First-principles data

Q: What does r2SCAN give for Ti<sub>5</sub>CuSb<sub>2</sub>(100) (I4/mcm)?
A: The γ<sub>surf</sub> is 1.38 J m⁻².

Q: What does r2SCAN give for GdGaSn<sub>2</sub>(001) (Cmcm)?
A: The γ<sub>surf</sub> is 0.76 J m⁻².

Task: estimate the r²SCAN+rVV10 result for β-BiI(100).
Answer: γ<sub>surf</sub> 0.13 J m⁻²

Task: estimate the r2SCAN result for the (112) surface of GdCo2B6 (Immm).
Answer: γ<sub>surf</sub> 2.18 J m⁻²

Task: estimate the r2SCAN result for GdNi<sub>3</sub>(01-12) (R-3m).
Answer: γ<sub>surf</sub> 1.77 J m⁻²

Task: estimate the r2SCAN result for KNi<sub>2</sub>S<sub>2</sub>(102) (I4/mmm).
Answer: γ<sub>surf</sub> 0.42 J m⁻²

Task: estimate the r2SCAN result for LuNi<sub>4</sub>As<sub>2</sub>(221) (P4<sub>2</sub>/mnm) (spin-unpolarized).
Answer: γ<sub>surf</sub> 1.48 J m⁻²

Task: estimate the r2SCAN result for Th<sub>2</sub>Si<sub>3</sub>(114) (Imm2).
Answer: γ<sub>surf</sub> 1.01 J m⁻²

Q: What does r2SCAN give for the (010) surface of HfVTc (Imma)?
A: The γ<sub>surf</sub> is 2.97 J m⁻².

Task: estimate the r2SCAN result for the Zn$_{2}$Pt$_{3}$Tb(0001) surface (No. 194).
Answer: γ<sub>surf</sub> 1.41 J m⁻²

Q: What does r2SCAN give for the (111) surface of TiMnPt2 (P4/mmm)?
A: The γ<sub>surf</sub> is 1.76 J m⁻².

Task: estimate the r2SCAN result for MnCu<sub>2</sub>Ag(111) (Fm-3m).
Answer: γ<sub>surf</sub> 1.55 J m⁻²

Q: What does r2SCAN give for Co<sub>3</sub>Ga<sub>2</sub>Sn<sub>2</sub>(100) (Immm)?
A: The γ<sub>surf</sub> is 0.99 J m⁻².

Task: estimate the r2SCAN result for WRu<sub>7</sub>(10-10) (P-6m2).
Answer: γ<sub>surf</sub> 2.99 J m⁻²

Task: estimate the r2SCAN result for the (102) surface of MgCdZn2Te4 (I-42m).
Answer: γ<sub>surf</sub> 0.31 J m⁻²

Q: What does r2SCAN give for Mg<sub>6</sub>MnO<sub>8</sub>(211) (Fm-3m)?
A: The γ<sub>surf</sub> is 2.30 J m⁻².

Task: estimate the r2SCAN result for VRh<sub>8</sub>(211) (I4/mmm).
Answer: γ<sub>surf</sub> 2.56 J m⁻²

Task: estimate the r²SCAN+rVV10 result for the (0001) surface of SrBi2O6 (P-31m) (remark: perhaps lowered by a distortion).
Answer: γ<sub>surf</sub> 1.61 J m⁻²

Task: estimate the r2SCAN result for Sc<sub>3</sub>Ag<sub>4</sub>Al<sub>4</sub>(100) (Immm).
Answer: γ<sub>surf</sub> 1.32 J m⁻²

Task: estimate the r2SCAN result for Zr<sub>2</sub>MnFe<sub>3</sub>(20-25) (R-3m).
Answer: γ<sub>surf</sub> 2.44 J m⁻²

Q: What does r2SCAN give for the (013) surface of Ru2Si (Pnma)?
A: The γ<sub>surf</sub> is 2.30 J m⁻².

Task: estimate the r²SCAN+rVV10 result for the (100) surface of Hf2ZrN4 (Pnma).
Answer: γ<sub>surf</sub> 2.00 J m⁻²

Task: estimate the r2SCAN result for Ni<sub>4</sub>TiGeO<sub>8</sub>(11-23) (R3m) (remark: may be polar).
Answer: γ<sub>surf</sub> 1.24 J m⁻²

Q: What does r²SCAN+rVV10 give for BaCaMgP<sub>2</sub>(010) (Cmc2<sub>1</sub>)?
A: The γ<sub>surf</sub> is 0.88 J m⁻².